Formula  Symmetry  Functional  Electron band mass [m_0]
Mg2PN3  Cmc21  mBEEF  0.40